Simulation summary

| crystal | space group | system | theory | remark | highest-frequency Γ mode without LO–TO splitting [1/cm] |
|---|---|---|---|---|---|
| Ru$_{2}$CaSiGe | I4mm | - | SevenNet-l3i5 (machine-learned potential) | without LO-TO splitting | 373 |
| ScRbO$_{2}$ | P6$_{3}$/mmc | uniaxial strain ε = -1% along [1-100] | r2SCAN | without LO-TO splitting | 605 |
| SrCaMg$_{4}$Si$_{2}$Sn$_{2}$ | Amm2 | constrained to the SrCaMg$_{4}$Ga$_{2}$Sn$_{2}$ lattice | PBEsol | without LO-TO splitting | 299 |
| Cd$_{3}$MgS$_{2}$Se$_{2}$ | R3m | - | HSE06 | without LO-TO splitting | 360 |
| AgZnSbO4 | I-4 | - | r2SCAN | without LO-TO splitting | 744 |
| Zr3RuZn2 | P4/mmm | - | HSE06 | without LO-TO splitting | 235 |
| Sc2NbGaC | P4/mmm | - | BEEF-vdW | without LO-TO splitting | 630 |
| BaEu4Ca | P4/mmm | - | r2SCAN | without LO-TO splitting | 113 |
| Co2FeSi | Fm-3m | -3.6% uniaxial strain along [001], other dimensions held | r2SCAN | without LO-TO splitting | 363 |
| ZnCd$_{2}$Se$_{3}$ | I-4m2 | under an applied pressure of 1.5 GPa | PBEsol | without LO-TO splitting | 211 |
| InAg$_{4}$Sr | F-43m | - | PET-OMat-S (machine-learned potential) | without LO-TO splitting | 189 |
| AsAlNP | P222$_{1}$ | - | PET-OMAD-S (machine-learned potential) | without LO-TO splitting | 773 |
| Al$_{3}$Cu$_{4}$Ir | P3m1 | - | MACE-MPA-0 (machine-learned potential) | without LO-TO splitting | 316 |
| HfNb2Mo3 | Cmmm | on the lattice of TiNb2Mo3 | MACE-MPA-0 (machine-learned potential) | without LO-TO splitting | 243 |
| ZnCd$_{2}$Ca$_{2}$Te$_{5}$ | R3m | - | HSE06 | without LO-TO splitting | 230 |
| CuLuO$_{2}$ | P6$_{3}$/mmc | - | PBEsol | without LO-TO splitting | 738 |